Within DFT-PBEsol, the band of the torsion of CH3 bonded to N (mixed with the antisymmetric Hf-N stretch of N bonded to two C and Hf; rock of CH3 bonded to N; one mode per cell) at the reacting site before the step O-H* + O-Hf(C5H5)(NMe2)2* → (O)2Hf(C5H5)(NMe2)* + HNMe2 (earlier: HfCp(NMe2)3 binds at O-H and loses NMe2 as HNMe2) on amorphous SiO2 with 4.1 OH per nm² (1.5 nm² cell) (remark: not checked against measurements; one small patch, and a learned potential made the glass) is found to have an IR intensity per cell with the field normal to the surface of 0.2 km/mol.
The band of the C-C stretch of CH3 bonded to C (mixed with the N-C stretch of CH3 bonded to N; the higher in wavenumber of 2 such; 2 modes per cell) at the reacting site before the step N-Hf(NH2)(NEtMe)2* + NH3 → N-Hf(NH2)2(NEtMe)* + HNEtMe (earlier: Hf(NEtMe)4 binds at N-H and loses NEtMe as HNEtMe, then NH3 replaces the grafted group's NEtMe with NH2, releasing HNEtMe) on β-Si3N4(0001) with 6.0 NH2 and 6.0 NH per nm² (1.5 nm² cell) was studied in DFT-PBEsol (remark: not checked against measurements; rough, from few k-points), where its infrared intensity per cell, sum of the two in-plane polarizations equals 37 km/mol.
The band of the scissor of BH2 bonded to Si (one mode per cell) at the reacting site after the step BH3(g) → BH2* + H* (at two bonded surface atoms (bare Si and bare Si)) on otherwise H-covered Si(110) (1.3 nm² cell) was studied in r²SCAN+rVV10 (remark: not checked against measurements; the product may have lower forms), where its IR intensity per cell with the field normal to the surface equals 10 km/mol.
Within r²SCAN+rVV10, the band of the bend of OH bonded to Hf and In (the higher in wavenumber of 2 such; one mode per cell) at the reacting site after the step O-H* + InMe3 → O-InMe2* + CH4 on hydroxylated monoclinic HfO2(-111), with 2.3 terminal OH and 2.3 bridging OH per nm² (1.3 nm² cell) (remark: not checked against measurements; noisy force constants; the product may have lower forms) is found to have an IR intensity per cell with the field normal to the surface of 53 km/mol.
The band of the Si-O stretch of O bonded to Ga and Si (one mode per cell) at the reacting site after the step O-H* + Si2Cl6 → O-Si(SiCl3)Cl2* + HCl (SiCl3 = trichlorosilyl) on amorphous InGaZnO4 with 6.9 OH per nm² (1.2 nm² cell) was studied in DFT-PBEsol (remark: not checked against measurements; one small patch, and a learned potential made the glass; the product may have lower forms), where its IR intensity per cell with the field normal to the surface equals 69 km/mol.
The band of the symmetric Mo-C stretch of CH3 bonded to three Mo (one mode per cell) at the reacting site after the step InMe3 → InMe2* + Me* on pristine Mo(110) (slab model with a cell area of 1.1 nm²) was studied in rev-vdW-DF2 (remark: not checked against measurements; the product may have lower forms), where its IR intensity per cell with the field normal to the surface equals 0.0 km/mol.